Formula; Case; Theory; Remark; Result
Si(110) with an overlayer of SiO2; "Si atom (bonded to 1 O at 1.67 Å and 3 Si at 2.32 to 2.35 Å; 4.1 Å from the defect's centre; 1.0 Å into the Si from the interface) at a Si vacancy (charge 0; 1.0 Å into the Si from the interface) in a stack"; HSE06 ΔSCF; "atoms' shifts narrowly missed their lab check; one small model of the interface; atoms move off their sites; the frozen core made Si's shifts 12% too large in test molecules; not converged with the cell's size"; core-level Si 2p binding-energy shift (relative to the same atom without the defect) -0.03 eV
diamond cubic Si; O in an interstitial position, charge 0, atom: Si with 4 Si at 2.32 to 2.36 Å, 3.0 Å from the defect; HSE06 ΔSCF on r2SCAN geometries; "such values missed their lab check; one k-point can split like atoms by about 0.3 eV; the frozen core may make Si's shifts 10 to 20% too large"; core-level Si 2p binding-energy shift (relative to the perfect crystal) -0.18 eV
SiO2 on polar 4H-SiC surfaces; "Si atom (bonded to 2 O at 1.61 to 1.68 Å and 1 C at 1.88 Å; 1.5 Å from the defect's centre; 1.1 Å into the amorphous SiO2 from the interface at the C face (000-1) of 4H-SiC) at an O vacancy (charge 0; 1.7 Å into the amorphous SiO2 from the interface at the C face (000-1) of 4H-SiC) in a stack"; HSE06 ΔSCF; "atoms' shifts narrowly missed their lab check; one small model of the interface; the frozen core made Si's shifts 12% too large in test molecules"; core-level Si 2p binding-energy shift (relative to the same atom without the defect) -0.70 eV